Simulation summary

r2SCAN+rVV10 predicts that KBaBiTe (P21/m) has a formation energy from the elements of -1.16 eV/atom.
r2SCAN+rVV10 gives 6R-tantalum(IV) sulfide a formation energy from the elements of -1.20 eV/atom. In experiments on TaS2 (phase not stated), the formation enthalpy is -354 kJ/mol (298.15 K).
DFT-r2SCAN gives triclinic Cs3AgP4O12 (P1) a formation energy from the elements of -2.25 eV/atom.
DFT-r2SCAN gives epsilon-HfH2 (I4/mmm) a formation energy from the elements of -0.54 eV/atom. In experiments on HfH2 (I4/mmm), the formation enthalpy is -133 kJ/mol (298 K).